Computed values

- anatase-type tin dioxide: LDA arithmetic mean of the Voigt and Reuss shear moduli 53.28 GPa, VRH-averaged elastic modulus E 143.5 GPa, elastic stiffness c11 295.4 GPa, elastic stiffness c12 74.13 GPa, elastic stiffness c13 115.0 GPa, elastic stiffness c33 212.1 GPa [lab value: SnO2 (P42/mnm): shear modulus = 101.7 GPa, Young's modulus = 230 GPa (typical, dense ceramic)]
- MgZnF4 (space group I41md): PBEsol arithmetic mean of the Voigt and Reuss shear moduli 42.29 GPa, VRH-averaged elastic modulus E 112.0 GPa, max. Γ phonon freq. (computed cell) 512.9 1/cm, alloy formation enthalpy from the P42/mnm parent compounds MgF2 and ZnF2 1.549 meV/atom, Poisson's ratio ν_H in the Hill approximation 0.325, longitudinal wave velocity of the polycrystalline aggregate 6.332 km/s
- Ta2WMo2 (space group C2/m): EAM (force field) arithmetic mean of the Voigt and Reuss shear moduli 103.7 GPa, VRH-averaged elastic modulus E 272.7 GPa
- cubic LuYOsAg (space group #216): PET-MAD-S 1.6 (machine-learned potential) arithmetic mean of the Voigt and Reuss shear moduli 34.50 GPa, VRH-averaged elastic modulus E 92.43 GPa, elastic stiffness c11 135.3 GPa, elastic stiffness c12 76.54 GPa, elastic stiffness c44 38.41 GPa, Poisson's ratio ν_H in the Hill approximation 0.340